We ran RPBE on r2SCAN geometries on Re_W at the (112) CTB in W [Im-3m] (remark: not checked against measurements) and found that its segregation energy at the site closest to the fault plane (negative = bound) is -0.153 eV and its ΔE_seg (most favorable site near the fault, negative = segregation favored) is -0.219 eV.